Computed values

Task: estimate the r²SCAN-D4/SMD//B3LYP-D4 result for the aqueous cleavage of the Si-Si bond of SiH2(NH2)-SiH3 (a cluster model of silicon-rich nitride) by F⁻ (3 further explicit waters, etchant at 1 mol/L, associative path) (remark: this method missed its lab check).
Answer: overall free-energy barrier ΔG‡ (25 °C, largest climb from the reactants or any earlier minimum) 61.2 kJ/mol and log10 of the reaction rate per bond in 1/s from the Eyring equation at 25 °C with 1 M etchant 2.1

Q: What does RPBE//rev-vdW-DF2 give for O abstraction from HCHO* forming CH$_{2}$* and O* on Mo(110) functionalized with 2.3 acac per nm² (1.75 nm² cell, acac: acetylacetonate) (remark: the layer has a lower arrangement that the search missed)?
A: The E$_{TS}$ − E$_{IS}$, with the adsorbed reactant as initial state is 0.55 eV.

Task: estimate the DD-PBE0 on HSE06 geometries result for the zinc–sulfur complex ($\mathrm{Zn_{Al}}$–$\mathrm{S_{N}}$) in AlN (charge +1, spin 1/2, about Cs symmetry, nucleus: Al with 4 N at 1.87 to 1.91 Å, 1.91 Å from the atom with the most spin, mean of 2 alike).
Answer: ²⁷Al C$_{Q}$ 5.49 MHz and Voronoi spin population of the atom -0.003 electrons

Task: estimate the PBEsol with a finer k-mesh on r²SCAN+rVV10 geometries result for a wurtzite-phase Al$_{0.86}$B$_{0.14}$N (0001) layer between two grounded V-terminated VN (111) contacts (8-cation-layer film, minority cations ordered in zigzag chains, rocksalt VN electrodes strained to the film lattice, monodomain) (remark: the same calculation in r2SCAN+rVV10 missed its lab check; an interface reacted; sensitive to spin; includes any change in the interface's bonding).
Answer: ferroelectric modulation of the electron barrier height (polarisation away from minus towards the electrode) -0.21 eV

Q: What does ωB97M-V/C-PCM//B3LYP-D4 give for the cleavage of the Si–N bond of the silicon nitride cluster model Si(OH)$_{3}$-NHSi(NH$_{2}$)$_{3}$ by H$_{3}$PO$_{4}$ in aqueous solution (3 additional explicit water molecules, 1 M etchant, associative mechanism) (remark: this method missed its lab check)?
A: The free energy of the pre-reaction complex with respect to the isolated reactants at 25 °C is -19.3 kJ/mol, the ΔG‡(TS1) vs. separated reactants (Si–O formation, 25 °C) is 32.0 kJ/mol, the Gibbs free energy of the intermediate (adduct) relative to the separated reactants at 25 °C is -2.8 kJ/mol and the ΔG of the product complex vs. separated reactants (25 °C) is -54.1 kJ/mol.

Q: What does HSE06 give for the germanium–boron complex ($\mathrm{Ge_{Si}}$–$\mathrm{B_{Si}}$) in 4H-SiC (P6$_{3}$mc, #186) (4H polytype, charge 0, spin 1/2, on the hexagonal site of Si and the hexagonal site of Si, about C1 symmetry, nucleus: C with 4 Si at 1.89 to 1.90 Å, 2.96 Å from the atom with the most spin)?
A: The isotropic ¹³C hyperfine coupling constant is 12.9 MHz, the dipolar ¹³C hyperfine coupling constant T (A∥ = a$_{iso}$ + 2T) is 6.25 MHz, the Voronoi spin population of the atom is 0.055 electrons, the s-projected spin magnetization within the atom's PAW sphere is 0.003 electrons and the integrated p spin density inside the atomic PAW sphere is 0.033 electrons.

Task: estimate the result of a mean-field microkinetic model on RPBE//rev-vdW-DF2 (worse than guessing on published processes) for thermal ALD of ZrAl3 on Al-terminated D023-ZrAl3(110) from Zr(CH3O)(MeCp)2(CH3), then AlCl3, then H2 (doses: 10 Pa for 2 s then 100 Pa for 10 s then 100 Pa for 10 s, with 5 s purges) (remark: this model missed its lab check; the model has no sink for the precursor's carbon, so any that stays limits growth; no growth of ZrAl3; that may be false, as this functional puts deposition too far uphill).
Answer: net growth per cycle (GPC) of Al at 100 °C 0.00 atoms/nm² and net growth per cycle (GPC) of Zr at 100 °C 0.00 atoms/nm²

Task: estimate the PBEsol result for the band of the bend of OH bonded to two Hf (mixed with the antisymmetric Hf-O stretch of O bonded to three Hf; the 3rd highest in wavenumber of 4 such; one mode per cell) at the reacting site after the step O-HfCl3* + H2O → O-HfCl2(OH)* + HCl (earlier: HfCl4 binds at O-H and loses Cl as HCl) on hydroxyl-terminated monoclinic HfO$_{2}$(-111) with 2.3 terminal and 2.3 bridged OH per nm² (simulation cell of 1.3 nm²) (remark: not checked against measurements; the product may have lower forms).
Answer: IR intensity per cell with the field normal to the surface 0.0 km/mol